Computed values

Formula & Case & Functional & Remark & Free-surface segregation energy from a substitutional site in bulk Rh (negative if bound) (solute at its most stable site on either fracture surface) [eV] \\
\hline
Al at the Σ5 (210)[001] symmetric tilt grain boundary in fcc Rh & one solute atom per 0.81 nm² & r2SCAN & not checked against measurements; the host has moments that may be an artifact & -0.39 \\